{"formula": "H2 La2 S1 Se1 Te2", "sg": "Pm", "xc": "MACE-MPA-0 (machine-learned potential)", "remark": "doubtful: the cell and its end members may not have kept one structure", "energy of mixing from LaHTeSe and LaHTeS in the Pm structure [meV/atom]": 15.86}